First-principles data

When the product complex of the gas-phase ligand exchange ReCl5 + BH3 → ReHCl4 + BH2Cl (triplet) is calculated with ωB97X-D3(BJ), the Mayer bond index of the additional Cl–B bond joining the two reactants is 0.87, the sum of Hirshfeld atomic charges Σq over the fragment from reactant 1 is 0.00 e and the total spin population on the atoms of the first reactant is 1.99.